## open-framework Si (Si24)
r²SCAN shifted to the HSE06 gap results
RI (long-wavelength limit): 3.37
ion-clamped dielectric constant: 11.3
real part of the complex refractive index at 589 nm: 3.88
birefringence in the long-wavelength limit: 0.108
refractive-index anisotropy at 589 nm: 0.234
direct-transition absorption onset at α = 1 × 10⁴ cm⁻¹: 2.22 eV
lab value: Si (Fd-3m): refractive index = 3.4 (rounded), electronic permittivity = 11.9 (optical frequency)

## BaCoRhO6 (space group P1)
r²SCAN+U shifted to the HSE06 gap results
RI (long-wavelength limit): 2.83
ion-clamped dielectric constant: 8.03
real part of the complex refractive index at 589 nm: 3.08
birefringence in the long-wavelength limit: 0.530
refractive-index anisotropy at 589 nm: 0.948
direct-transition absorption onset at α = 1 × 10⁴ cm⁻¹: 1.49 eV

## Na2YCl5 (space group Cmcm)
r²SCAN+rVV10 shifted to the HSE06 gap results
RI (long-wavelength limit): 1.60
ion-clamped dielectric constant: 2.56
real part of the complex refractive index at 589 nm: 1.62
birefringence in the long-wavelength limit: 0.038
refractive-index anisotropy at 589 nm: 0.041
reciprocal dispersive power: 41

## Y2Te2S (space group Ibam)
r²SCAN+rVV10 shifted to the HSE06 gap results
RI (long-wavelength limit): 2.83
ion-clamped dielectric constant: 8.01
real part of the complex refractive index at 589 nm: 3.18
birefringence in the long-wavelength limit: 0.167
refractive-index anisotropy at 589 nm: 0.244
direct-transition absorption onset at α = 1 × 10⁴ cm⁻¹: 1.89 eV

## Sr2InReN4 (space group P-1)
r²SCAN shifted to the HSE06 gap results
RI (long-wavelength limit): 2.56
ion-clamped dielectric constant: 6.55
real part of the complex refractive index at 589 nm: 2.88
birefringence in the long-wavelength limit: 0.123
refractive-index anisotropy at 589 nm: 0.258
direct-transition absorption onset at α = 1 × 10⁴ cm⁻¹: 2.42 eV

## CaFeP2O7 (space group P21/c)
r²SCAN+U shifted to the HSE06 gap results
RI (long-wavelength limit): 1.68
ion-clamped dielectric constant: 2.83
real part of the complex refractive index at 589 nm: 1.70
birefringence in the long-wavelength limit: 0.022
refractive-index anisotropy at 589 nm: 0.022
reciprocal dispersive power: 64

## K2YbCdAs2 (space group P-4m2)
r²SCAN+rVV10 shifted to the HSE06 gap results
RI (long-wavelength limit): 2.79
ion-clamped dielectric constant: 7.77
real part of the complex refractive index at 589 nm: 2.55
birefringence in the long-wavelength limit: 0.217
refractive-index anisotropy at 589 nm: 0.072
direct-transition absorption onset at α = 1 × 10⁴ cm⁻¹: 1.15 eV

## Na3AlCr2Se6 (space group C2/m)
r²SCAN shifted to the HSE06 gap results
RI (long-wavelength limit): 2.68
ion-clamped dielectric constant: 7.19
real part of the complex refractive index at 589 nm: 3.20
birefringence in the long-wavelength limit: 0.273
refractive-index anisotropy at 589 nm: 0.568
direct-transition absorption onset at α = 1 × 10⁴ cm⁻¹: 2.08 eV

## Tl2BiP2S7 (space group C2/c)
r²SCAN shifted to the HSE06 gap+SOC results
RI (long-wavelength limit): 2.68
ion-clamped dielectric constant: 7.17
real part of the complex refractive index at 589 nm: 3.02
birefringence in the long-wavelength limit: 0.205
refractive-index anisotropy at 589 nm: 0.321
direct-transition absorption onset at α = 1 × 10⁴ cm⁻¹: 2.34 eV

## Cs3Ti2Br9 (space group Cmc21)
r²SCAN+U+rVV10 shifted to the HSE06 gap results
RI (long-wavelength limit): 1.89
ion-clamped dielectric constant: 3.58
real part of the complex refractive index at 589 nm: 1.96
birefringence in the long-wavelength limit: 0.022
refractive-index anisotropy at 589 nm: 0.036
direct-transition absorption onset at α = 1 × 10⁴ cm⁻¹: 2.48 eV

## CsSc5S8 (space group C2/m)
r²SCAN shifted to the HSE06 gap results
RI (long-wavelength limit): 2.44
ion-clamped dielectric constant: 5.98
real part of the complex refractive index at 589 nm: 2.63
birefringence in the long-wavelength limit: 0.117
refractive-index anisotropy at 589 nm: 0.159
direct-transition absorption onset at α = 1 × 10⁴ cm⁻¹: 2.97 eV

## CaNi2O4 (space group P-1)
r²SCAN+U shifted to the HSE06 gap results
RI (long-wavelength limit): 2.24
ion-clamped dielectric constant: 5.02
real part of the complex refractive index at 589 nm: 2.39
birefringence in the long-wavelength limit: 0.439
refractive-index anisotropy at 589 nm: 0.530
direct-transition absorption onset at α = 1 × 10⁴ cm⁻¹: 2.71 eV